First-principles data

| Crystal | Case | Method | Remark | Result |
|---|---|---|---|---|
| β-Si3N4(0001) with Cl and NH coverages of 6.0 and 6.0 nm⁻² | reaction HfCl4 → HfCl4 (which only trades Cl with the surface, and is left with no bond to it), 1.50 nm² cell, gas at 10 Pa | transition-state theory on ωB97M-V//r²SCAN+rVV10 | r2SCAN+rVV10 missed its lab check on sticking probabilities | activation energy for reaction out of the adsorbed state from the Arrhenius equation at 250 °C 1.68 eV; log k (base 10, k in s⁻¹) for the surface reaction from the adsorbed state at 250 °C -4.4; log10 of the site-normalised forward rate (s⁻¹) at 250 °C, reverse step neglected -13.8 |
| amorphous HfO2 with 6.7 OH per nm² | reaction O-H* + CoCp2 → O-Co(C5H5)* + CpH (CoCp2 = bis(cyclopentadienyl)cobalt), 1.19 nm² cell, gas at 10 Pa | transition-state theory on HSE06-D3(BJ)//r²SCAN+rVV10 | r2SCAN+rVV10 missed its lab check on sticking probabilities; a spin crossing wasn't calculated; its electronic state is in doubt; one patch of a glass that a learned potential made | activation energy for reaction out of the adsorbed state from the Arrhenius equation at 250 °C 1.52 eV; log k (base 10, k in s⁻¹) for the surface reaction from the adsorbed state at 250 °C -2.4; log10 of the reverse rate constant in s⁻¹ at 250 °C 7.7; log10 of the reaction probability at 250 °C -8.2 |
| amorphous Ta2O5 with 4.7 OH per nm² after the reaction O-H* + MoO2(acac)2 → O-MoO2(acac)* + Hacac | reaction MoO2(acac)* + H2 → MoHO2* + Hacac, 1.27 nm² cell, gas at 10 Pa | transition-state theory on optB88-vdW//r²SCAN+rVV10 | not checked against measurements; one patch of a glass that a learned potential made; the precursor's own reaction is doubtful; the reference surface relaxed to a lower form; the slab has a lower form | activation energy for reaction out of the adsorbed state from the Arrhenius equation at 250 °C 1.38 eV; log k (base 10, k in s⁻¹) for the surface reaction from the adsorbed state at 250 °C -2.1; log10 of the reverse rate constant in s⁻¹ at 250 °C 4.0; Arrhenius activation energy of the gaseous product's desorption step, 250 °C 1.60 eV; base-10 logarithm of the product desorption rate constant in s⁻¹ at 250 °C 3.8; log10 of the reaction probability at 250 °C -15.3 |
| clean Ru(0001) | reaction [C4H11O3Si]H* + Hf(NMe2)4 → [C4H11O3Si]Hf(NMe2)3* + HNMe2 (Hf(NMe2)4 = tetrakis(dimethylamido)hafnium) at a full inhibitor layer of butyltrihydroxysilane (bound by Si(nBu)(OH)3 → SiC4H11O3* + ½ H2; 5.1 per nm²), 1.57 nm² cell, gas at 10 Pa | transition-state theory on optB88-vdW//r²SCAN+rVV10 | not checked against measurements; an unconfirmed saddle; with estimated vibrations | activation energy for reaction out of the adsorbed state from the Arrhenius equation at 250 °C 1.45 eV; log k (base 10, k in s⁻¹) for the surface reaction from the adsorbed state at 250 °C -5.4; log10 of the reaction probability at 250 °C -17.2 |
| amorphous SiO2 film surface with an areal OH density of 4.1/nm² | reaction O-H* + Ru(EtCp)2 → O-Ru(EtCp)* + EtCpH (Ru(EtCp)2 = bis(ethylcyclopentadienyl)ruthenium) at a full inhibitor layer of (dimethylamino)dimethyl(3,3,3-trifluoropropyl)silane (bound by SiMe2(C2H4CF3)(NMe2) + H* → SiC5H10F3* + C2H7N; 2.1 per nm²), 1.45 nm² cell, gas at 10 Pa | transition-state theory on r²SCAN+rVV10 | not checked against measurements; an unconfirmed saddle; one patch of a glass that a learned potential made; the slab has a lower form; with estimated vibrations | activation energy for reaction out of the adsorbed state from the Arrhenius equation at 250 °C 2.78 eV; log₁₀ of the Arrhenius prefactor for the surface reaction starting from the adsorbed state, in s⁻¹, at 250 °C 11.1; log k (base 10, k in s⁻¹) for the surface reaction from the adsorbed state at 250 °C -15.7; log10 of the reverse rate constant in s⁻¹ at 250 °C 6.4; log10 of the reaction probability at 250 °C -27.2 |
| Si(100)-(2×1), with one Cl on each dimer atom | reaction Ru(PhEt)(Et-chd) → Ru(PhEt)* + Et-chd (Ru(PhEt)(Et-chd) = (1-ethyl-1,4-cyclohexadiene)(ethylbenzene)ruthenium), 1.18 nm² cell, gas at 10 Pa | transition-state theory on rev-vdW-DF2//r²SCAN+rVV10 | this method missed its lab check on sticking probabilities; a lower path may exist; a spin crossing wasn't calculated; an electron probably moves on adsorption; crowded by its periodic images | activation energy for reaction out of the adsorbed state from the Arrhenius equation at 250 °C 2.09 eV; log k (base 10, k in s⁻¹) for the surface reaction from the adsorbed state at 250 °C -6.2 |
| clean Cu(111) | reaction Mo(PhEt)2 → C16H19Mo* + H* (by C-H scission; Mo(PhEt)2 = bis(ethylbenzene)molybdenum), 1.48 nm² cell, gas at 10 Pa | transition-state theory on optB88-vdW//r²SCAN+rVV10 | r2SCAN+rVV10 missed its lab check on sticking probabilities; crowded by its periodic images; the adsorbed molecule is an ion; the path was followed in a higher electronic state; the saddle may be that of another motion; with estimated vibrations | activation energy for reaction out of the adsorbed state from the Arrhenius equation at 250 °C 1.55 eV; log k (base 10, k in s⁻¹) for the surface reaction from the adsorbed state at 250 °C -1.7 |
| clean W(110) | reaction [C6H5O]* + HfCl4 → Cl* + [C6H5O]HfCl3* at a full inhibitor layer of phenol (bound by phenol → C6H5O* + ½ H2; 2.7 per nm²), 1.48 nm² cell, gas at 10 Pa | transition-state theory on r²SCAN+rVV10 | not checked against measurements; from a constrained structure, not a true saddle; the top may be a constrained point on the way into the layer; with estimated vibrations | activation energy for reaction out of the adsorbed state from the Arrhenius equation at 250 °C 0.28 eV; log₁₀ of the Arrhenius prefactor for the surface reaction starting from the adsorbed state, in s⁻¹, at 250 °C 13.4; log k (base 10, k in s⁻¹) for the surface reaction from the adsorbed state at 250 °C 10.6; log10 of the reverse rate constant in s⁻¹ at 250 °C 3.9; log10 of the site-normalised forward rate (s⁻¹) at 250 °C, reverse step neglected 3.7 |
| TiN(111), with a full layer of O in the places of the next N, and H on one O in three | reaction O-H* + Hf(NMe2)4 → O-Hf(NMe2)3* + HNMe2 (Hf(NMe2)4 = tetrakis(dimethylamido)hafnium) at a full inhibitor layer of 3-hexyne (bound by hexyne + H* → C6H11*; 3.1 per nm²), 1.62 nm² cell, gas at 10 Pa | transition-state theory on optB88-vdW//r²SCAN+rVV10 | not checked against measurements; from a constrained structure, not a true saddle; with estimated vibrations | activation energy for reaction out of the adsorbed state from the Arrhenius equation at 250 °C 5.88 eV; log k (base 10, k in s⁻¹) for the surface reaction from the adsorbed state at 250 °C -46.7; log10 of the reaction probability at 250 °C -58.3 |
| amorphous WO3 slab with a surface OH density of 4.1 per nm², modeling the native oxide on tungsten | reaction O-H* + MoO2Cl2 → O-MoO2Cl* + HCl at a full inhibitor layer of 3-hexyne (bound by hexyne + H* → C6H11*; 2.7 per nm²), 1.46 nm² cell, gas at 10 Pa | transition-state theory on optB88-vdW//r²SCAN+rVV10 | not checked against measurements; from a constrained structure, not a true saddle; one patch of a glass that a learned potential made; with estimated vibrations | activation energy for reaction out of the adsorbed state from the Arrhenius equation at 400 °C 1.61 eV; log k (base 10, k in s⁻¹) for the surface reaction from the adsorbed state at 400 °C -0.3; log10 of the reverse rate constant in s⁻¹ at 400 °C 8.5; log10 of the reaction probability at 400 °C -12.8 |
| a-MoO3 with 4.1 OH/nm² (Mo native oxide model) | reaction C4H10O3P* + H2O → BuPO3H2 + OH* at a full inhibitor layer of butylphosphonic acid (bound by BuPO3H2 + OH* → PC4H10O3* + H2O; 3.4 per nm²), 1.46 nm² cell, gas at 10 Pa | transition-state theory on r²SCAN+rVV10 | this method missed its lab check on layers' densities and losses; from a constrained structure, not a true saddle; one patch of a glass that a learned potential made; with estimated vibrations | activation energy for reaction out of the adsorbed state from the Arrhenius equation at 250 °C 1.38 eV; log₁₀ of the Arrhenius prefactor for the surface reaction starting from the adsorbed state, in s⁻¹, at 250 °C 14.2; log k (base 10, k in s⁻¹) for the surface reaction from the adsorbed state at 250 °C 0.9; log10 of the reaction probability at 250 °C -11.2 |
| amorphous TiO2 with 4.1 OH/nm² after O-H* + Mo(cht)(CO)3 → O-Mo(CO)3(cht·H)* | reaction Mo(CO)3(cht·H)* + H2 → MoH(CO)3(cht·H)* + H* (with that H on an atom that held the fragment), 1.46 nm² cell, gas at 10 Pa | transition-state theory on ωB97M-V//r²SCAN+rVV10 | not checked against measurements; a higher saddle may lie on the way; one patch of a glass that a learned potential made; with estimated vibrations | activation energy for reaction out of the adsorbed state from the Arrhenius equation at 250 °C 1.24 eV; log k (base 10, k in s⁻¹) for the surface reaction from the adsorbed state at 250 °C 5.3; log10 of the reverse rate constant in s⁻¹ at 250 °C 5.1; log10 of the site-normalised forward rate (s⁻¹) at 250 °C, reverse step neglected -3.2 |
| amorphous Al2O3 with 7.2 OH per nm², carrying the product of O-H* + Ru(acac)2(CO)2 → O-Ru(acac)(CO)2* + Hacac | reaction Ru(acac)(CO)2* + H2 → RuH(CO)2* + Hacac, 2.22 nm² cell, gas at 10 Pa | transition-state theory on r²SCAN+rVV10 | not checked against measurements; one patch of a glass that a learned potential made; the slab has a lower form | activation energy for reaction out of the adsorbed state from the Arrhenius equation at 250 °C 0.93 eV; log₁₀ of the Arrhenius prefactor for the surface reaction starting from the adsorbed state, in s⁻¹, at 250 °C 12.8; log k (base 10, k in s⁻¹) for the surface reaction from the adsorbed state at 250 °C 3.9; log10 of the reverse rate constant in s⁻¹ at 250 °C 6.1; Arrhenius activation energy of the gaseous product's desorption step, 250 °C 0.88 eV; lg(A/s⁻¹), desorption of the gaseous product, T = 250 °C 18.5 |